First-principles data

formula  space group  theory  remark  effective mass of electrons [m_e]
YScN2  C2/m  HISS  doubtful  0.28
BaPbSe2  R-3m  optB88-vdW  -  0.23
Na2ZrBr6  Fm-3m  rev-vdW-DF2  doubtful  1.30
Ba4SiGe3O12  P1  r2SCAN  -  0.45
ZrW2O8  P-3m1  rVV10  doubtful: it relaxed to a cell whose proportions differ from the given one's by over 8%  0.82
LaYBi2O4Se2  Amm2  LDA  -  0.22
CsRbSr2As2  P4mm  r2SCAN  -  0.25
BeCd2ZnSe4  R3m  LDA  -  0.09
Mg4ZnCdAs4  Cm  PBEsol  -  0.24
SnSiSe4  I-4  mBJ  -  0.93
Li3SO4F  P-43m  r2SCAN  -  0.68
HfSi4C5  P3m1  r2SCAN+D3(BJ)  -  0.98
Sn2CdS2Se  P3m1  r2SCAN  doubtful: the gap is so narrow that the bands may be inverted  0.24
Ba2AuO2F  R-3m  LDA  -  0.76
GaAlS3  Cmc2_1  SCAN+rVV10  -  0.45
LuWN3  P2_1/m  PBEsol  -  0.43
MgHg3S4  C2/m  r2SCAN  doubtful: two programs disagree under PBEsol  0.34
CuGa3P2Se2  P-4m2  PBEsol  -  0.07
RbCdPO4  I-4  TASK  -  0.64
MgZnCdSe2Te  Cm  optB88-vdW+U  -  0.09
Li2CaTiO4  I-42m  PBEsol+D3(BJ)  -  3.32
Sr2La2O2Te3  C2/m  r2SCAN+D4  -  0.52
Pb2Cd2S3Te  R3m  r2SCAN  -  0.75
Cs3Ga3Sb2AsH3  R3  LAK  -  0.08
CsRb5OTe2  Cm  r2SCAN+D3(BJ)-ATM  -  0.32
ZrVSi2O7  C2  LDA  -  1.78
Zn4SSe2Te  Cm  PBEsol  -  0.10
LuInB2O6  R-3  TM  -  0.52
MgSc2Se4  I-42m  GAM  -  2.32
PbTi4O9  C2  r2SCAN+rVV10  -  4.02
BaSrSn  F-43m  PBEsol  doubtful: the gap is so narrow that the bands may be inverted  1.05
Cd2Pb2SeTe3  P3m1  PBEsol  -  0.25